DFT results

| crystal | symmetry | method | onset of the high-absorption region (α ≥ 10/μm) [eV] | reflectivity at 589 nm [%] | n at 589 nm | extinction coefficient at 589 nm | n at 193 nm | extinction coefficient at 193 nm |
|---|---|---|---|---|---|---|---|---|
| Zr2HfSiO8 | Pmmn | HSE06 hybrid DFT | 5.585 | 11.75 | 2.043 | 0.000 | 2.738 | 0.582 |